Computed values

PBE0-D3(BJ)/SMD//B3LYP-D4 with no outer waters gives the aqueous conversion of [Zr(C3H6NO2)(OH)3(H2O)] (distorted octahedral, singlet, ligand bound by 1 amine N and 1 carboxyl O) to [Zr(C3H7NO2)(OH)4(H2O)] (octahedral, singlet, ligand bound by 1 carboxyl O, protonated at amine N) (balanced by liquid water; ligand, in any protonation state: L-alaninate) (remark: not checked against measurements) a Gibbs energy change under standard-state conditions at 25 °C of 19.0 kJ mol⁻¹.
rev-vdW-DF2 predicts that the reaction Al(N(CH3)2)(iPr-amd)* → Al(N(CH3)2)* + iPr-amd* on Al/Ni-terminated NiAl(110) (iPr-amd: N,N'-diisopropylacetamidinate) (remark: this method missed its lab check; the saddle has no imaginary mode on a rigid slab; DFT didn't follow the whole path) has an energy barrier for the surface reaction from the adsorbed initial state of 1.44 eV.